Simulation summary

| compound | system | theory | d_min(P–C) at the defect [angstrom] |
|---|---|---|---|
| 4H-SiC | P_Si–Mg_Si center, 4H polytype, +1 charge state, C1 symmetry | HSE06 at r²SCAN's lattice | 1.742 |